We ran r2SCAN+rVV10 on the rhombohedral Sc2TeS (11-20) surface (No. 160) (7.5 Å thick) and found that its mean density of states in a window of roughly ±0.2 eV centred on EF is 0.769 states/eV per atom.